Simulation summary

compound  symmetry  functional  cell volume per atom [A^3/atom]
In2BSb3  P-3m1, No. 164  r2SCAN  24.2